DFT results

compound	case	method	remark	result
the reaction Mo((CH3)3CN)2(N(CH3)2)2* → Mo((CH3)3CN)2(CH3NCH2)(N(CH3)2)* + H* on Mo(110) precovered with 1.7 N(CH3)2 per nm²	1.75 nm² cell	RPBE//rev-vdW-DF2	-	apparent activation energy relative to the gas-phase reactant 1.35 eV; change in transition-state energy from the clean surface, with both energies relative to the gas 1.30 eV
reaction Al(Me-amd)(CH3)2* → Al(CH3)2* + Me-amd* on Ru(0001)	Me-amd: N,N'-dimethylacetamidinate	r2SCAN+rVV10//rev-vdW-DF2	the same calculation in rev-vdW-DF2 missed its lab check	apparent activation energy relative to the gas-phase reactant -2.76 eV